Calculated properties

crystal & space group & method & energy of formation [eV/atom] \\
\hline
Cd3SrO4 & Pm-3m & HSE06 & -1.43 \\
NaTeF5 & Pnma & r2SCAN & -2.52 \\
MoZnTeO6 & P21212 & PBE & -1.53 \\
Ho3O3Br2Cl & P4/nmm & PBE & -2.99 \\